DFT results

Crystal & System & Method & Remark & Thermodynamic threshold energy at 0 K [eV] \\
\hline
the gas-phase ion-pair formation e⁻ + GaMe2(iPr-amd) → GaMe(iPr-amd)⁺ + CH3⁻ + e⁻ & iPr-amd: N,N'-diisopropylacetamidinato & r2SCAN-D4//ωB97X-D3(BJ) & not checked against measurements & 8.31 \\